{"formula": "graphite(0001) surface", "case": "one impact of a neutral 48 eV Ar atom, perpendicular impact on a slab at 0 K, lateral offsets of 0.08 and 1.36 Å from two uppermost C atoms, depth positive below the highest host atom and negative above", "xc": "r2SCAN molecular dynamics", "remark": "one trajectory, not a mean", "nearest-neighbor distance d_NN of the projectile at 38.5 fs [Å]": 2.31, "nearest-neighbor distance d_NN of the projectile at 80.7 fs [Å]": 2.25, "nearest-neighbor distance d_NN of the projectile at 93.7 fs [Å]": 2.35, "nearest-neighbor distance d_NN of the projectile at 105.2 fs [Å]": 2.66, "nearest-neighbor distance d_NN of the projectile at 125.3 fs [Å]": 3.57, "nearest-neighbor distance d_NN of the projectile at 135.3 fs [Å]": 3.89}
{"formula": "Langmuir–Hinshelwood step Al(CH₃)₂* + MoCl₅* → Al(CH₃)₂Cl* + MoCl₄* on Mo(321)", "xc": "optB88-vdW//rev-vdW-DF2", "remark": "this method puts whole depositions too far uphill", "reaction energy at infinite separation of the adsorbed species [eV]": -0.58}
{"formula": "the reaction N(CH3)2* + O* → CH3NCH2* + OH* on W(110)", "xc": "harmonic transition-state theory on r2SCAN+rVV10//rev-vdW-DF2", "remark": "the same calculation in rev-vdW-DF2 missed its lab check on barriers", "log10 of the forward rate constant in s⁻¹ at 200 °C, per site at unit coverages": -1.2, "log10 of the forward rate constant in s⁻¹ at 300 °C, per site at unit coverages": 1.2, "log10 of the forward rate constant in s⁻¹ at 400 °C, per site at unit coverages": 2.9, "log10 of the backward rate constant in site⁻¹ s⁻¹ at 300 °C and unit coverages": 3.3}
{"formula": "CF₂CF₂CFO + F⁺ dissociation channel of isolated C₂F₅COF⁺", "case": "parent molecule: pentafluoropropionyl fluoride", "xc": "ωB97M-V//ωB97X-D3(BJ)", "remark": "not checked against measurements", "E_diss at 0 K [eV]": 10.74}
{"formula": "Gd-doped anatase TiO₂ with 2 Gd substituting for Ti and 1 oxygen vacancy per 16 formula units", "case": "most favorable arrangement found, P1 symmetry, no external stress", "xc": "HSE06 on r2SCAN+rVV10 geometries", "remark": "not checked against measurements; the anatase cell is probably only metastable; 4f levels left out", "computed energy gap [eV]": 3.72}
{"formula": "TiN(111), with a full layer of NH in the places of the next N", "case": "O atom (in ClMoO2; bonded to Mo; accepting 2 H bonds from N; one of 2 alike) of the adsorbed product of the step N-H* + MoO2Cl2 → N-MoO2Cl* + HCl, coverage 1.08 per nm²", "xc": "r2SCAN ΔSCF on r2SCAN+rVV10 geometries", "remark": "its lab check passed, but had no case like this; an idealized termination; the product may have lower forms", "binding energy of the O 1s photoemission line (zero at the Fermi level, calibrated using one measured line) [eV]": 530.23}
{"formula": "Cu (copper)", "sg": "#225", "case": "cleavage along a (111) plane doped with Cd at Cu sites, Γ_Cd = 4.52 nm⁻² (1 per 4 primitive 2D cells), cell charge q = 0, cleaved between atomic planes spaced by 2.06 Å", "xc": "RPBE on rescaled r2SCAN geometries", "remark": "not checked against measurements", "relaxed W_sep (total for the two surfaces) [J m-2]": 1.592}
{"formula": "AlSb (aluminum antimonide)", "sg": "#216", "case": "Al-site Zn at the (111) ISF, net charge -1 e", "xc": "r2SCAN (VASP)", "zinc Bader net charge at the nearest site to the fault plane [e]": 0.3, "distance from Zn on the site closest to the fault plane to its nearest Sb neighbor [Å]": 2.641, "off-center displacement of Zn at the site closest to the fault plane [Å]": 0.00, "Bader charge of Zn far from the fault [e]": 0.3, "distance from Zn to its nearest Sb neighbor in the bulk-like region far from the fault [Å]": 2.635, "off-site shift Δr(Zn) at a site remote from the fault [Å]": 0.00}
{"formula": "amorphous InGaO_x (In/Ga = 3/1)", "case": "In atom (with a share of the trapped electrons; neighbours O at 2.12, 2.16, 2.17, 2.20 and 2.47 Å; nearest metal Ga at 2.77 Å; 3.69 Å from the defect) at an O vacancy holding one H (charge -1; as H on metal; the missing O was bonded to 3 In and 1 Ga; nearest metals In at 2.1 Å, Ga at 2.2 Å, In at 2.5 Å, In at 2.7 Å and In at 3.7 Å)", "xc": "r2SCAN", "remark": "such values missed their lab check, which had only other elements; a learned potential made the glass; it may ionize in a larger cell; metals trap two of the electrons, and in HSE06 such forms are almost never as stable as charge +1", "¹¹⁵In C_Q [MHz]": 179, "EFG asymmetry parameter η": 0.64}
{"formula": "isolated neutral He–Co atom pair", "case": "lowest-energy state found, with respect to the isolated atoms", "xc": "scalar-relativistic CCSD(T)", "remark": "not checked against measurements", "interaction energy ΔE_int at 0.05 Å [eV]": 10723.2, "interaction energy ΔE_int at 0.07 Å [eV]": 6760.4, "interaction energy ΔE_int at 0.1 Å [eV]": 3985.1, "interaction energy ΔE_int at 0.125 Å [eV]": 2802.3, "interaction energy ΔE_int at 0.15 Å [eV]": 2068.0, "interaction energy ΔE_int at 0.2 Å [eV]": 1218.6}
{"formula": "outward diffusive transport of H at the mixed Co–Si termination of CoSi(100)", "case": "10.3 H/nm² adlayer (8 per cell), initial state: weakest-bound atom at its most stable site up to 2.15 Å deep, final state: at its most stable surface site, others adsorbed throughout", "xc": "BEEF-vdW on rescaled rev-vdW-DF2 geometries", "remark": "not checked against measurements; metastable, as a structure with two adatoms bonded lies lower", "effective barrier for the overall process, ZPE not included [eV]": 0.03}
{"formula": "Mo in place of one Sc atom 2.6 Å below the Al/Sc-terminated Al3Sc(111) surface", "xc": "rev-vdW-DF2", "remark": "this method missed its lab check on pure metals; run without spin, though it may be magnetic", "reaction energy ΔE for host + Mo(s) → Mo-substituted host + Sc(s) [eV]": 1.04, "impurity segregation energy, E(this site) − E(same site type 4.9 Å deep) [eV]": -0.44}
{"formula": "aqueous cleavage of the Si-Si bond of SiH(OH)-SiH2 in the ring SiH(OH)(SiH2)4 (a cluster model of amorphous silicon) by F⁻", "case": "3 added explicit waters, c(etchant) = 1 mol/L, along the associative path", "xc": "LC-ωPBE-D3(BJ)/SMD//B3LYP-D4", "remark": "this method missed its lab check", "Gibbs free energy of association of the separated reactants into the reactant complex at 25 °C [kJ mol⁻¹]": 26.1, "ΔG‡(TS1) vs. separated reactants (Si–F formation, 25 °C) [kJ mol⁻¹]": 41.2, "free-energy difference at 25 °C (first intermediate, an adduct, minus separated reactants) [kJ mol⁻¹]": 36.5, "relative Gibbs energy of TS2 (Si-Si cleavage, 25 °C, separated reactants = 0) [kJ mol⁻¹]": 61.7, "G(INT2) − G(separated reactants) at 25 °C (bond broken, new group on the center) [kJ mol⁻¹]": 54.7, "Gibbs free energy of TS3 (H transfer) relative to the separated reactants at 25 °C [kJ mol⁻¹]": 50.8}
{"formula": "amorphous Si3N4 with 4.3 NH2 and 4.3 NH per nm²", "case": "reaction N-H* + HfI4 → N-HfI3* + HI at a full inhibitor layer of acetic acid (bound by AcOH + NH2* → C2H3O2* + NH3; 4.3 per nm²), 1.16 nm² cell, gas at 10 Pa", "xc": "transition-state theory on ωB97M-V//r2SCAN+rVV10", "remark": "not checked against measurements; its edge-sharing tetrahedra may be unusually reactive; one patch of a glass that a learned potential made; the slab has a lower form; with estimated vibrations", "Arrhenius activation energy at 250 °C, relative to the adsorbed state [eV]": 1.69, "log k (base 10, k in s⁻¹) for the surface reaction from the adsorbed state at 250 °C": -3.2, "base-10 logarithm of the reverse rate coefficient in s⁻¹ at 250 °C": 9.5, "log10 of the reactive sticking coefficient at 250 °C": -5.7}
{"formula": "a-InGaZnO (In:Ga:Zn = 5:1:3)", "case": "Zn atom (bonded to 4 O; 2.42 Å from the defect) at interstitial H (charge -1; as a hydroxyl; nearest metals Zn at 2.4 Å, Ga at 2.5 Å, In at 2.6 Å, In at 2.7 Å and In at 2.8 Å)", "xc": "r2SCAN", "remark": "such values missed their lab check; a learned potential made the glass; metals trap two of the electrons, and in HSE06 such forms are almost never as stable as charge +1", "⁶⁷Zn NMR quadrupolar coupling parameter C_Q [MHz]": 23.5, "EFG asymmetry parameter η": 0.33}
{"formula": "clean Si(001)-(2×1) surface", "case": "reaction AsH3(g) → AsH2* + H* (dissociative adsorption; AsH2 goes to the Si atom and H to the Sb atom) at the two atoms of one dimer (bare Si and bare Sb), 2.36 nm² surface cell", "xc": "RPBE//r2SCAN+rVV10", "remark": "not checked against measurements", "energy of reaction, from isolated reactants to product [eV]": -0.20, "energy of reaction from isolated reactants to product, at the best site identified [eV]": -0.47}